[DFT-r2SCAN] As₂BiP₃Sc₆ in C2/m: modulus of rigidity = 57.0 GPa, Young modulus = 141 GPa, ν = 0.24, density ρ = 4.84 g/cc, bulk modulus (K) = 90.7 GPa, A^U = 0.46
[r²SCAN+U+rVV10] CaCl₆MnRb in C2: ΔE_hull = 67 meV atom⁻¹, density ρ = 2.40 g/cc
[r²SCAN+rVV10] BrC₇F₄N in Pna2₁: electron density-of-states effective mass = 4.9 m₀, conduction-band effective DOS at room temperature = 2.8e+20 cm⁻³, CB1–CB2 separation = 0.00 eV, hole effective mass = 5.2 m₀, mdh* = 4.4 m₀, effective density of states at the valence band edge at room temperature = 2.3e+20 cm⁻³
[DFT-r2SCAN] GaRh₄Y₄ in C2/m: (ρλ)_max (worst transport axis) = 42.0 ×10⁻¹⁶ Ω m²
[DFT-r2SCAN] Ir₃NiY₂ in R3̄m: mean atomic volume = 17.1 A^3/atom
[r²SCAN + spin-orbit coupling] Cu₂MnO₄ in I4₁/amd: magnetic anisotropy energy density = -0.51 MJ/m³, magnetic anisotropy energy (MAE) = -0.25 meV per magnetic atom
[DFT-r2SCAN] PdPt₂Te₂ in P1̄: N(EF) with SOC = 0.40 per eV per atom
[r²SCAN+rVV10] C₈H₁₆Ag₂N₈Pt in P1̄: average QTAIM charge of Ag = 0.48 e, average QTAIM charge of Pt = 0.67 e, average QTAIM charge of C = 0.55 e, average QTAIM charge of N = -1.27 e, average QTAIM charge of H = 0.26 e